{"compound": "GaInP₃Y", "space_group": "P6₃mc", "method": "GAM", "calculated lowest direct bandgap [eV]": 1.030}